Calculated properties

With rev-vdW-DF2, we obtain for Sb substituting for Te (9-fold site) in WSnS2Te2 in Cm (1 in 12) (remark: doubtful: it includes the strain energy of another functional's geometry) a substitution energy of 0.3 eV.

Calculations on germanium incorporated on the phosphorus sublattice (6-fold site) in monoclinic Ca₃Al₂P₄ in C2/c (sublattice concentration 1/16) with DFT-HSE06 (remark: doubtful: it includes the strain energy of another functional's geometry) yield a substitution energy of 2.6 eV.

Calculations on Pt substituting for Ni in Ir3Ni in P4/mmm (1 in 8) with DFT-HSE06 yield a substitution energy of 0.3 eV.

With DFT-r2SCAN, we obtain for Si substituting for In in Ni3In in P63/mmc (1 in 6) a substitution energy of -0.9 eV.